At the level of a mean-field microkinetic model on r2SCAN+rVV10//rev-vdW-DF2 (worse than guessing on published processes), the Ti(N(CH3)2)4/SiH4 thermal ALD process for TiSi2 on Si-terminated TiSi2(111) (C54 phase) (doses: 10 Pa for 2 s then 100 Pa for 10 s, with 5 s purges) (remark: this model missed its lab check; growth from the precursor alone may be false; the model has no sink for the precursor's carbon, so any that stays limits growth; saturation is unsure, as dense layers rebuild the surface; no growth of TiSi2, with solid SiC favoured; that may be false, as this functional puts deposition too far uphill; the precursor alone deposits more if its residues can form a compound) shows a net areal density of Si atoms added per cycle at 400 °C of 0.00 atoms/nm² and a net areal density of Ti atoms added per cycle at 400 °C of 0.00 atoms/nm².